Computed values

Crystal & Space group & Case & Theory & Remark & Result \\
\hline
orthorhombic Al2B2N2AsP & Pmm2 & - & PBE+D3(BJ) & - & density 2.996 g/cm³; mean distance to the nearest neighbour 1.837 Å; mean distance from As to its 3 nearest neighbours 1.891 Å; mean distance from P to its 3 nearest neighbours 1.811 Å \\
NbWGe2Si2 & Cm & (010) surface, 6.6 Å film & DFT (PBEsol) & - & work function 4.57 eV \\
WMoN2 & P3m1 & neutral W vacancy, 36-atom cell, from the pure elements & DFT (PBE) & - & formation energy 1.66 eV \\
orthorhombic HfIrSi2 (hafnium iridium silicide) & Pmn21 & (010) surface plane, thickness t = 11.5 Å & DFT (PBE) & - & surface energy 1.66 J/m² \\
rhombohedral Hf3TaC4 (hafnium tantalum carbide) & R-3m & Cl at the C position (next to 6 Hf), 1 out of 16 & DFT (PBE) & - & density of states within about 0.4 eV of the Fermi level 0.242 states/eV per atom \\
dyscrasite (Ag3Sb) & Pmm2 & Zn at the Ag position (site 3 of 3), 1 out of 24 & r2SCAN meta-GGA & - & density of states within about 0.4 eV of the Fermi level 0.251 states/eV per atom \\
beta-Sn3N4 & - & neutral interstitial Li, supercell size: 28 atoms, chemical potential limit: N-rich & MACE-MPA-0 (machine-learned potential) & - & formation energy -0.96 eV \\
2H-WTe2 & P63/mmc & V substituting for W, 1 in 8 & rev-vdW-DF2 & doubtful: the moment doesn't fit the electron count, so bands are partly filled on this k-mesh & net spin moment of the cell 0.510 μB; largest spin moment on one atom 0.276 μB \\
monoclinic GeSiN2O & P21 & Al at the Si position, 1 out of 6 & r2SCAN meta-GGA & doubtful: it includes the strain energy of another functional's geometry & substitution energy 1.92 eV \\
orthorhombic ordered In0.125Ga0.125Al0.75 & Immm & - & PET-OMat-S (machine-learned potential) & - & formation energy 0.09 eV per atom \\
rhombohedral ordered In1.5Ga0.5S3 & R3 & neutral In self-interstitial, 30 atoms per supercell, pure elements as reference & DFT (PBEsol) & - & formation energy 1.29 eV \\
LaYO3 & P-3m1 & Ba substituting for La, 1 in 6 & DFT-LDA & - & net spin moment of the cell 1 μB; largest spin moment on one atom 0.156 μB \\
MoSTe & P-3m1 & sheet, 4 layers & DFT-LDA & - & cleavage energy 0.20 J/m² \\
rock-salt InN(110) & - & thickness t = 11.5 Å & DFT (PBEsol) & - & work function 4.48 eV \\
CsCl (cesium chloride) & - & (110) film, roughly 8 angstroms thick & DFT (PBE) & - & electron affinity 0.95 eV \\
monoclinic TaWGe2Si2 & Cm & - & DFT (PBEsol) & - & density of states within about 0.4 eV of the Fermi level 0.259 states/eV per atom; energy of mixing from WGeSi and TaGeSi in the Cm structure -2.762 meV/atom \\
monoclinic GeSi2N4 & Pm & neutral N vacancy (site 4 of 8), 28 atoms per supercell & DFT (PBEsol) & doubtful & net spin moment of the cell 0.339 μB; largest spin moment on one atom 0.072 μB \\
trigonal Pd5AuAl9 intermetallic & P31m & pair in the far arrangement & EAM (force field) & - & interaction energy of the pair (negative for attraction) -0.008 eV \\
tetragonal LuBiV2O8 (lutetium bismuth vanadium oxide) & I-4 & - & r2SCAN meta-GGA & - & energy of mixing from LuVO4 and BiVO4 in the I41/a structure 7.458 meV/atom \\
monoclinic Al6P2Sb3As & Cm & - & r2SCAN meta-GGA & - & density 3.666 g/cm³; mean distance to the nearest neighbour 2.462 Å; lattice constant a 17.96 Å; lattice constant b 4.140 Å; lattice constant c 8.312 Å; β of the conventional cell 103.3 ° \\
orthorhombic Co2Cu2Al intermetallic & Imm2 & (110) surface plane, thickness t = 6.2 Å & r2SCAN meta-GGA & - & net magnetic moment 0.65 μB per atom \\
cubic Co3Ir intermetallic & Pm-3m & - & DFT (PBEsol) & - & volume 11.2 Å³ per atom \\
triclinic HfNF(001) & P-1 & thickness t = 5.3 Å & DFT (PBE) & - & mean distance to the nearest neighbour 2.030 Å; distance between the film's outermost nuclei 4.389 Å; shortest distance between two atoms 1.920 Å \\
Ba3Pb7Ge2 & C2/m & - & DFT (PBE) & doubtful & density of states within about 0.4 eV of the Fermi level 0.492 states/eV per atom \\